Calculated properties

ferroelectric orthorhombic hafnium oxide, complex formed by a tantalum atom occupying a hafnium lattice site and a lanthanum atom occupying a hafnium lattice site, charge +1, spin 1/2, about C1 symmetry, nucleus: La with 8 O at 2.29 to 2.91 Å, part of the defect, 2.31 Å from the atom with the most spin; DD-PBE0 on HSE06 geometries (remark: a lower, rearranged state exists; the electron may be partly the host's own); site spin magnetisation (Voronoi-cell integration) 0.032 electrons
bare, unpassivated (100) MgO, surface Mg atom (bonded to 5 O, and to N of the adsorbate; 0.1 Å above the adsorbate-free surface's top heavy atom; one of 2 alike) beside intact adsorbed SiH2(NHtBu)2, θ = 0.71 nm⁻²; r2SCAN+rVV10; shortest Mg–O bond length 2.02 angstrom; Mg-O bond length (max) 2.23 angstrom; Mg–N(ads) bond length 2.39 angstrom
gaseous Hf(OMe)4(NCMe), name: (acetonitrile)tetramethoxohafnium; r2SCAN-D4//ωB97X-D3(BJ) (remark: not checked against measurements; the ion may have a lower form); electron affinity E(optimized neutral) − E(optimized anion) 0.51 eV
reaction Zn(iPr-amd)(C2H5)* → Zn(iPr-amd)* + C2H5* on Co(0001), iPr-amd: N,N'-diisopropylacetamidinate; rev-vdW-DF2; stretched Zn-C bond length in the TS geometry (bond breaking) 2.32 angstrom; magnitude of the imaginary frequency at the transition state in the rigid-slab approximation 88 cm-1; net QTAIM charge on the adsorbate in the transition state -0.20 e; E_ZPE(TS) − E_ZPE(IS) -0.04 eV